amorphous InGaZnO4 with 6.9 OH per nm², reaction O-Zr(NMe2)3* + H2O → O-Zr(NMe2)2(OH)* + HNMe2 (co-reactant's ligand exchange; following O-H* + Zr(NMe2)4 → O-Zr(NMe2)3* + HNMe2; the grafted Zr is bonded to one O and one OH of the surface), 1.16 nm² cell by r2SCAN+rVV10 (remark: one patch of a glass that a learned potential made) → formed Zr-O bond length in the final state (FS) 2.06 angstrom
hydroxylated m-ZrO2(-111) with 4.5 bridging OH/nm², reaction OH* + BuPO3H2 → O2P(OH)Bu* + H2O (BuPO3H2 = butylphosphonic acid), surface cell area 1.33 nm² by r2SCAN+rVV10 → final-state (FS) bond length of the new Zr–O bond 2.15 angstrom